Computed values

Crystal; Symmetry; Functional; ΔH_mix relative to RuN₂ (Pnnm) and RuP₂ (Pnnm) [meV per atom]
RuPN; Pmn2₁; DFT-PBEsol; -24.48